DFT results

Calculations on the reaction O-H* + HfCp(OMe)3 → O-Hf(OMe)3* + CpH (HfCp(OMe)3 = (cyclopentadienyl)trimethoxohafnium) at a full inhibitor layer of acetic acid (bound by AcOH + OH* → C2H3O2* + H2O; 6.7 per nm²), less one molecule per cell, on amorphous HfO2 with 6.7 OH per 100 Å² of surface (1.19 nm² periodic slab model) with HSE06-D3(BJ)//r²SCAN+rVV10 (remark: not checked against measurements; a surface atom is drawn up, over an unknown barrier; an unconfirmed saddle; one patch of a glass that a learned potential made) yield a transition-state energy relative to the separated reactants of 0.95 eV, an activation barrier from the adsorbed state of 1.78 eV and a shift of the transition-state energy by the inhibitor, inhibited less uninhibited surface, each at its best site of 2.55 eV.
With optB88-vdW//r²SCAN+rVV10, we obtain for the reaction [C5H7O2]* + CoCp(CO)2 → [C5H7O2]Co(C5H5)(CO)* + CO (CoCp(CO)2 = dicarbonyl(cyclopentadienyl)cobalt) at a full inhibitor layer of acetylacetone (enol) (bound by Hacac → C5H7O2* + ½ H2; 2.7 per nm²) on clean (111) facet of Cu (1.48 nm² periodic slab model) (remark: not checked against measurements) an energy of the adsorbed products relative to the separated reactants of 0.93 eV and a ΔE_rxn (separated reactants → separated products) of 1.62 eV.
Calculations on the reaction RuO4 → RuO3* + O* at a full inhibitor layer of (dimethylamino)dimethyl(octyl)silane (bound by SiMe2(nOct)(NMe2) → SiC12H28N* + ½ H2; 1.1 per nm²) on bare TiN(100) (1.78 nm² cell, gas at 10 Pa) with transition-state theory on rev-vdW-DF2//r²SCAN+rVV10 (remark: not checked against measurements; from a constrained structure, not a true saddle; other bonds change too; with estimated vibrations) yield a log kb (base 10, backward reaction, s⁻¹) at 250 °C of 11.4 and a lg of the reactive collision probability at the surface at 250 °C of 0.0.
Calculations on the reaction Mo(MeCp)(CO)2(NO) → Mo(MeCp)(CO)(NO)* + CO (Mo(MeCp)(CO)2(NO) = dicarbonyl(methylcyclopentadienyl)(nitrosyl)molybdenum) at a full inhibitor layer of bis(dimethylamino)dimethylsilane (bound by SiMe2(NMe2)2 + H* → SiC4H12N* + C2H7N; 2.1 per nm²) on amorphous SiO2 with 4.1 OH per 100 Å² of surface (1.45 nm² periodic slab model) with r²SCAN+rVV10 (remark: an unconfirmed saddle; one patch of a glass that a learned potential made; the slab has a lower form) yield a net Bader charge of the reacting O atom at the TS of -1.46 e, a net Bader charge of the reacting Mo atom at the TS of 1.54 e and a net Bader charge of the reacting C atom at the TS of 1.10 e.